First-principles data

| crystal | case | functional | remark | singlet energy relative to the quintet (without ZPE) [eV] |
|---|---|---|---|---|
| gaseous W(NH2)2 | name: diamidotungsten | B2GP-PLYP-D3(BJ)//ωB97X-D3(BJ) | the singlet is spin-contaminated, so the true gap may differ much; a ground state's spin is unsure | 0.29 |
| gaseous Ru(NH3) | name: ammineruthenium | PBE0-D3(BJ)//ωB97X-D3(BJ) | the singlet is spin-contaminated, so the true gap may differ much; a ground state's spin is unsure | 0.55 |
| gaseous NbBr2⁻ | quintet, anion of: niobium dibromide | ωB97M-V//ωB97X-D3(BJ) | the singlet is spin-contaminated, so the true gap may differ much; a ground state's spin is unsure | 0.44 |
| gaseous NbI2⁻ | quintet, anion of: niobium diiodide | B2GP-PLYP-D3(BJ)//ωB97X-D3(BJ) | the singlet is spin-contaminated, so the true gap may differ much | 0.65 |
| gaseous MoSF⁻ | quintet, anion of: fluorosulfidomolybdenum | B2GP-PLYP-D3(BJ)//ωB97X-D3(BJ) | the singlet is spin-contaminated, so the true gap may differ much; a ground state's spin is unsure | 0.33 |
| gaseous Ru(OMe)2 | name: dimethoxoruthenium | PBE0-D3(BJ)//ωB97X-D3(BJ) | the singlet is spin-contaminated, so the true gap may differ much | 0.44 |
| gaseous ReO⁺ | quintet, cation of: rhenium monoxide | ωB97M-V//ωB97X-D3(BJ) | the singlet is spin-contaminated, so the true gap may differ much; a ground state's spin is unsure | 0.23 |
| gaseous CoS⁺ | quintet, cation of: cobalt monosulfide | r²SCAN-D4//ωB97X-D3(BJ) | the singlet is spin-contaminated, so the true gap may differ much | 0.61 |